Within r2SCAN, YMn₂SnSi (I4mm) is found to have a modulus of rigidity (G) of 51 GPa and a modulus of elasticity of 124 GPa.

Within r2SCAN, VCrCo$_2$Si$_2$ (P2$_1$/m) is found to have a mean atomic volume of 12.0 Å^3/atom.

Ta2IrSi (P42/n) was studied in r2SCAN, where its magnetic moment equals 0.00 μB/atom.

Within r2SCAN, CuGaO$_3$ (Ibca) is found to have a mass density of 6.11 g/cm^3, an energy relative to competing phases of 72 meV per atom and a cohesive energy E$_c$ of 4.34 eV/atom.

Within r2SCAN+U+rVV10, NiSbO(PO4) (C2/c) is found to have a heat of formation of -1.90 eV/atom.

Within HSE06, Be$_3$BO$_4$ (P$\bar{4}$2m) is found to have a calculated lowest direct bandgap of 6.15 eV, a mass density of 2.66 g/cm^3 and an energy relative to competing phases of 142 meV per atom.

Within r2SCAN, Y$_2$Ge (R$\bar{3}$) (remark: the magnetic order is undecided) is found to have a site magnetic moment (max.) of 0.15 μ_B, a saturation magnetisation μ_0M_s of 0.01 T, an abs((N_↑ − N_↓)/(N_↑ + N_↓)) at E$_F$ of 8 % and an E(lowest non-FM order) − E(FM) of -1 meV per magnetic atom.

Within r2SCAN, CuTaTe₃ (P2/m) is found to have a calculated band gap of 0.00 eV.

Within r2SCAN, NiPd$_2$Cu$_5$ (I4/mmm) is found to have a calculated band gap of 0.00 eV.

Within r2SCAN+U, CuNi$_4$O$_5$ (C2/m) is found to have a mass density of 6.77 g/cm^3 and an energy relative to competing phases of 22 meV per atom.

Within r2SCAN, CaNiAu$_5$As$_3$ (P1) is found to have a mass density of 11.49 g/cm^3, an energy relative to competing phases of 125 meV per atom, a cohesive energy E$_c$ of 3.50 eV/atom and a Fermi-level density of states of 0.31 per eV per atom.

Within r2SCAN+rVV10, Cu$_2$O(O$_2$)(SeO$_3$) (P$\bar{1}$) is found to have a mean atomic volume of 12.4 Å^3/atom.

lanthanum nickel manganite (La$_2$NiMnO$_6$) (C2) was studied in r2SCAN+U, where its mass density equals 6.95 g/cm^3 and its energy relative to competing phases equals 31 meV per atom.

Nd$_2$Tb$_4$O$_8$(O$_2$) (C2/m) was studied in r2SCAN, where its heat of formation equals -3.52 eV/atom.

AgAsSe$_3$ (P2$_1$/c) (spin-unpolarized) was studied in r2SCAN+rVV10, where its mean atomic volume equals 26.1 Å^3/atom.

Within r2SCAN+U, garnet-type Mn$_3$Cr$_2$Ge$_3$O$_{12}$ is found to have a mass density of 5.16 g/cm^3 and an energy relative to competing phases of 10 meV per atom. In the lab, Mn3Cr2Ge3O12 (Ia-3d) shows a density of 5.197 g/cm³ (garnet, X-ray density).